Simulation summary

We ran r²SCAN+rVV10 on hexagonal In2S4Zn (space group P3m1, No. 156) and found that its IP of the freestanding monolayer is 5.35 eV, its vacuum level difference across the freestanding monolayer is 2.67 eV, its calculated band gap increase from bulk to freestanding monolayer is -0.70 eV, its 2D magnetization M2D of a freestanding layer is 0 μB per nm² and its layer exfoliation energy is 35.4 meV/Å^2.

We ran r²SCAN+rVV10 on LuCI (space group C2/m) and found that its IP of the freestanding monolayer is 4.31 eV, its vacuum level difference across the freestanding monolayer is 0.00 eV, its calculated band gap increase from bulk to freestanding monolayer is 0.00 eV, its 2D magnetization M2D of a freestanding layer is 0 μB per nm² and its layer exfoliation energy is 16.1 meV/Å^2.